First-principles data

## ilmenite-type ZnTiO3 (R-3), +2.25% uniaxial strain along [0001]
r2SCAN results
mean transverse strain: -0.475 %